DFT results

| Crystal | Space group | Case | Theory | Result |
|---|---|---|---|---|
| Ag$_2$PdSc$_3$ | P4/mmm, #123 | neutral missing Pd atom, cell size N$_{atoms}$ = 24 | r²SCAN | DOS near E$_F$ (about ±0.4 eV) 0.841 states/eV per atom |
| HfCrAlC | P-6m2 | Pb substituting for Al (next to 6 Al and 6 Cr), 1 in 8 | HSE06 | DOS near E$_F$ (about ±0.4 eV) 0.230 states/eV per atom; spin polarisation near the Fermi level -5.62 %; total magnetic moment per cell 17.33 μB; maximum spin magnetic moment on a single atom 2.382 μB |
| Sr4Ti4O11 | Pmm2 | - | SCAN+rVV10 | DOS near E$_F$ (about ±0.4 eV) 0.250 states/eV per atom; spin polarisation near the Fermi level 20.98 %; maximum spin magnetic moment on a single atom 0.324 μB |
| Ir4Rh6Ni3Pt | P1 | - | PBEsol | DOS near E$_F$ (about ±0.4 eV) 1.365 states/eV per atom; energy of mixing ΔE$_{mix}$ (reference states: Ir$_2$Rh$_3$Pt$_2$ and Ir$_2$Rh$_3$Ni$_2$, both in space group C2/m) 2.644 meV per atom |